Q: What does r2SCAN give for moëloite (Pb6Sb6S17)?
A: The per-atom electron population of the occupied Pb(6s) states is 2.0, the VBM-referenced center of mass of the occupied Pb 6s partial DOS is -7.09 eV, the per-atom electron population of the occupied Pb(6p) states is 1.5, the per-atom electron population of the occupied Sb(5s) states is 1.8, the VBM-referenced center of mass of the occupied Sb 5s partial DOS is -8.46 eV and the per-atom electron population of the occupied Sb(5p) states is 2.4.

Q: What does r2SCAN give for CuRh2Sr (R3m, #160)?
A: The per-atom electron population of the occupied Rh(4d) states is 8.4, the rhodium 4d band centre (filled states only, Fermi level at zero) is -2.53 eV, the per-atom electron population of the occupied Cu(3d) states is 9.8 and the copper 3d band centre (filled states only, Fermi level at zero) is -2.70 eV.

Q: What does r2SCAN give for V2YLaO8 (I-4m2, #119)?
A: The per-atom electron population of the occupied V(3d) states is 2.9, the VBM-referenced center of mass of the occupied V 3d partial DOS is -2.87 eV, the per-atom electron population of the occupied O(2p) states is 4.8 and the VBM-referenced center of mass of the occupied O 2p partial DOS is -1.81 eV.

Q: What does r²SCAN+rVV10 give for PbS (I4/mmm, #139)?
A: The per-atom electron population of the occupied Pb(6s) states is 1.9, the VBM-referenced center of mass of the occupied Pb 6s partial DOS is -7.18 eV, the per-atom electron population of the occupied Pb(6p) states is 1.6, the per-atom electron population of the occupied S(3p) states is 4.7 and the VBM-referenced center of mass of the occupied S 3p partial DOS is -2.26 eV.

Task: estimate the r2SCAN result for Pd2Sr2Ge (C2/c, #15).
Answer: per-atom electron population of the occupied Pd(4d) states 9.5, palladium 4d band centre (filled states only, Fermi level at zero) -3.14 eV, per-atom electron population of the occupied Ge(4s) states 1.6, germanium 4s band centre (filled states only, Fermi level at zero) -8.47 eV, per-atom electron population of the occupied Ge(4p) states 3.4 and germanium 4p band centre (filled states only, Fermi level at zero) -2.60 eV

Task: estimate the r2SCAN result for NiY2Ge6 (Cmmm, #65).
Answer: per-atom electron population of the occupied Y(4d) states 2.2, yttrium 4d band centre (filled states only, Fermi level at zero) -2.68 eV, per-atom electron population of the occupied Ni(3d) states 8.8, nickel 3d band centre (filled states only, Fermi level at zero) -2.66 eV, per-atom electron population of the occupied Ge(4s) states 1.4 and germanium 4s band centre (filled states only, Fermi level at zero) -8.60 eV

Task: estimate the r2SCAN result for InRu5Si4 (P4/mmm, #123).
Answer: per-atom electron population of the occupied Ru(4d) states 7.6, ruthenium 4d band centre (filled states only, Fermi level at zero) -2.91 eV, per-atom electron population of the occupied In(5s) states 0.9, indium 5s band centre (filled states only, Fermi level at zero) -7.08 eV, per-atom electron population of the occupied In(5p) states 2.1 and indium 5p band centre (filled states only, Fermi level at zero) -4.21 eV

Q: What does r²SCAN+rVV10 give for KMg2(HPO4)(PO4)·15H2O (P1, #1)?
A: The per-atom electron population of the occupied K(3p) states is 6.0, the VBM-referenced center of mass of the occupied K 3p partial DOS is -11.24 eV, the per-atom electron population of the occupied H(1s) states is 0.4, the VBM-referenced center of mass of the occupied H 1s partial DOS is -6.85 eV, the per-atom electron population of the occupied P(3p) states is 1.1 and the VBM-referenced center of mass of the occupied P 3p partial DOS is -4.47 eV.

Q: What does r2SCAN give for TlYLi2 (Fm-3m, #225)?
A: The per-atom electron population of the occupied Y(4d) states is 2.2, the yttrium 4d band centre (filled states only, Fermi level at zero) is -1.59 eV, the per-atom electron population of the occupied Tl(6s) states is 1.3, the thallium 6s band centre (filled states only, Fermi level at zero) is -7.03 eV, the per-atom electron population of the occupied Tl(6p) states is 3.1 and the thallium 6p band centre (filled states only, Fermi level at zero) is -1.71 eV.

Q: What does r2SCAN give for Pd9NiMn2 (P4/mmm, #123)?
A: The per-atom electron population of the occupied Mn(3d) states is 5.4, the manganese 3d band centre (filled states only, Fermi level at zero) is -2.91 eV, the per-atom electron population of the occupied Ni(3d) states is 8.7, the nickel 3d band centre (filled states only, Fermi level at zero) is -1.99 eV, the per-atom electron population of the occupied Pd(4d) states is 9.3 and the palladium 4d band centre (filled states only, Fermi level at zero) is -2.77 eV.

Q: What does r2SCAN give for TlBa2O3Br (P4/nmm)?
A: The per-atom electron population of the occupied Br(4p) states is 5.7, the VBM-referenced center of mass of the occupied Br 4p partial DOS is -2.56 eV, the per-atom electron population of the occupied O(2p) states is 5.2 and the VBM-referenced center of mass of the occupied O 2p partial DOS is -1.89 eV.

Q: What does r²SCAN+rVV10 give for Na2UPu2S6 (C2/m)?
A: The per-atom electron population of the occupied U(6d) states is 2.3, the per-atom electron population of the occupied U(5f) states is 2.8, the VBM-referenced center of mass of the occupied U 5f partial DOS is -1.28 eV, the per-atom electron population of the occupied Pu(6d) states is 2.0, the per-atom electron population of the occupied Pu(5f) states is 5.3 and the VBM-referenced center of mass of the occupied Pu 5f partial DOS is -0.98 eV.

Q: What does r2SCAN give for In4ZnBa (Cmcm, #63)?
A: The per-atom electron population of the occupied In(5p) states is 2.2 and the indium 5p band centre (filled states only, Fermi level at zero) is -2.84 eV.

Task: estimate the r2SCAN result for CoNi5As (P4/mmm).
Answer: per-atom electron population of the occupied Co(3d) states 7.6, cobalt 3d band centre (filled states only, Fermi level at zero) -3.12 eV, per-atom electron population of the occupied Ni(3d) states 8.9, nickel 3d band centre (filled states only, Fermi level at zero) -2.20 eV, per-atom electron population of the occupied As(4s) states 1.6 and arsenic 4s band centre (filled states only, Fermi level at zero) -12.67 eV

Q: What does r2SCAN give for TiAlSr2S5 (Cmc21, #36)?
A: The per-atom electron population of the occupied Al(3p) states is 1.6, the per-atom electron population of the occupied Ti(3d) states is 2.6, the VBM-referenced center of mass of the occupied Ti 3d partial DOS is -2.48 eV, the per-atom electron population of the occupied S(3p) states is 5.0 and the VBM-referenced center of mass of the occupied S 3p partial DOS is -3.47 eV.

Q: What does r2SCAN give for Mg2RhSi2 (P4/mbm)?
A: The per-atom electron population of the occupied Rh(4d) states is 8.6, the rhodium 4d band centre (filled states only, Fermi level at zero) is -2.68 eV, the per-atom electron population of the occupied Si(3p) states is 3.5 and the silicon 3p band centre (filled states only, Fermi level at zero) is -3.33 eV.

Task: estimate the r²SCAN+U result for UBa3Li2O6 (C2/m, #12).
Answer: per-atom electron population of the occupied Ba(5p) states 5.9, barium 5p band centre (filled states only, Fermi level at zero) -14.02 eV, per-atom electron population of the occupied U(6d) states 1.6, uranium 6d band centre (filled states only, Fermi level at zero) -5.19 eV, per-atom electron population of the occupied U(5f) states 2.6 and uranium 5f band centre (filled states only, Fermi level at zero) -2.94 eV

Q: What does r²SCAN+rVV10 give for ThNa4S4 (C2/m, #12)?
A: The per-atom electron population of the occupied Th(6d) states is 2.3, the per-atom electron population of the occupied Th(5f) states is 0.7, the VBM-referenced center of mass of the occupied Th 5f partial DOS is -0.80 eV, the per-atom electron population of the occupied S(3p) states is 5.0 and the VBM-referenced center of mass of the occupied S 3p partial DOS is -1.13 eV.

Task: estimate the r²SCAN+rVV10 result for AsS5Cl (P1, #1).
Answer: per-atom electron population of the occupied As(4s) states 1.8, VBM-referenced center of mass of the occupied As 4s partial DOS -10.10 eV, per-atom electron population of the occupied As(4p) states 2.6, per-atom electron population of the occupied S(3p) states 4.1, per-atom electron population of the occupied Cl(3p) states 5.3 and VBM-referenced center of mass of the occupied Cl 3p partial DOS -3.24 eV

Task: estimate the r2SCAN result for Ti2CaBaN4 (P4mm, #99).
Answer: per-atom electron population of the occupied Ba(5p) states 5.9, VBM-referenced center of mass of the occupied Ba 5p partial DOS -11.51 eV, per-atom electron population of the occupied Ti(3d) states 2.3, VBM-referenced center of mass of the occupied Ti 3d partial DOS -2.71 eV, per-atom electron population of the occupied N(2p) states 4.4 and VBM-referenced center of mass of the occupied N 2p partial DOS -2.16 eV

Task: estimate the r2SCAN result for SrGaIrO5 (C2/c).
Answer: per-atom electron population of the occupied O(2p) states 5.0 and VBM-referenced center of mass of the occupied O 2p partial DOS -3.69 eV

Task: estimate the r2SCAN result for Sc2Rh3Ir3 (Pmmm).
Answer: per-atom electron population of the occupied Sc(3d) states 1.9, scandium 3d band centre (filled states only, Fermi level at zero) -2.73 eV, per-atom electron population of the occupied Rh(4d) states 8.3, rhodium 4d band centre (filled states only, Fermi level at zero) -2.63 eV, per-atom electron population of the occupied Ir(5d) states 8.0 and iridium 5d band centre (filled states only, Fermi level at zero) -2.88 eV

Task: estimate the r²SCAN+rVV10 result for GaBa4Br3 (P2/c, #13).
Answer: per-atom electron population of the occupied Ba(5p) states 5.9, barium 5p band centre (filled states only, Fermi level at zero) -14.65 eV, per-atom electron population of the occupied Ga(4s) states 1.7, gallium 4s band centre (filled states only, Fermi level at zero) -5.10 eV, per-atom electron population of the occupied Ga(4p) states 3.7 and gallium 4p band centre (filled states only, Fermi level at zero) -0.50 eV

Task: estimate the r2SCAN result for Be2SrSi2O7 (Pmn21, #31).
Answer: per-atom electron population of the occupied Si(3p) states 0.9, VBM-referenced center of mass of the occupied Si 3p partial DOS -4.09 eV, per-atom electron population of the occupied O(2p) states 5.1 and VBM-referenced center of mass of the occupied O 2p partial DOS -2.43 eV